DFT results

At the DFT-r2SCAN level, ordered Ba0.25Sr0.5Ca0.25Te [P2/m, No. 10] shows a softest optical mode frequency at q = 0 (negative if unstable) of 48.64 1/cm, a ⟨ε_∞⟩ of 5.484 and a polarization-averaged long-wavelength refractive index of 2.342.
At the DFT-r2SCAN level, Sr4Ta2O9 (strontium tantalum oxide) [P63/m, No. 176] (fixed Ca4Ta2O9 cell) shows a softest optical mode frequency at q = 0 (negative if unstable) of -43.09 1/cm.